Simulation summary

According to r2SCAN, alpha-U2N3 has a calculated insulating-spin bandgap of 2.39 eV.